- intermetallic Ti2AlAg in P4/mmm, tetragonal: PBEsol elastic-constant Debye temperature T_D 306.2 K